As measured, Hf0.5Ti0.5O2 (orthorhombic, Pbcn) has an optical gap of 3.42 eV (film, as deposited, indirect allowed transition, XPS Hf:Ti 0.48:0.52, optical absorption). At the DFT (PBEsol) level, ordered Hf$_{0.5}$Ti$_{0.5}$O$_2$ in P$\bar{4}$m2 shows a computed band gap of 2.4 eV.
According to DFT (PBEsol), Cd$_3$SeTe$_2$ in P3m1 (uniaxially strained by -3.6% along [0001]) has a computed band gap of 0.4 eV.
At the DFT (PBE) level, the calcium titanium lead oxide Ca$_2$TiPbO$_6$ in P4/mmm (at the lattice parameters of Sr$_2$TiPbO$_6$) (remark: doubtful: the gap is so narrow that the bands may be crossed or inverted) shows a computed band gap of 0.1 eV.
Experimentally, unstrained ZrRuSi (Fe2P type, P-62m) has a band gap of 0 eV (a metal, no gap). According to revTPSS, the zirconium ruthenium silicide ZrRuSi in P$\bar{6}$2m ((11$\bar{2}$0) in-plane biaxial strain of +3%) has a computed band gap of 0.0 eV.